According to r2SCAN meta-GGA, a C–F defect pair (C_Si–F_C) in 4H-SiC (P6_3mc) (4H, q = -3, Si site (4 × C at 1.89–1.90 Å)) (remark: such values missed their lab check) has a C 1s binding energy shift relative to defect-free bulk in the initial-state approximation (single atom 1.4 Å from the defect centre) of 0.21 eV, a C 1s binding energy shift relative to defect-free bulk in the initial-state approximation (single atom 2.4 Å from the defect centre) of -3.08 eV, an initial-state contribution to the C 1s XPS binding-energy shift from the pristine crystal, averaged over 2 atoms 2.5 Å from the defect centre of -3.04 eV, an initial-state contribution to the Si 2p XPS binding-energy shift from the pristine crystal, averaged over 3 atoms 2.6 Å from the defect centre of -1.10 eV, a Si 2p binding energy shift relative to defect-free bulk in the initial-state approximation (single atom 3.0 Å from the defect centre) of -1.47 eV and an initial-state contribution to the Si 2p XPS binding-energy shift from the pristine crystal, averaged over 3 atoms 3.1 Å from the defect centre of -1.52 eV.